We ran r²SCAN+rVV10 on Br₆K₂LiSb in R-3 and found that its m_e* (∥ ab) is 0.99 m_0 and its electron effective mass along [001] is 0.88 m_0.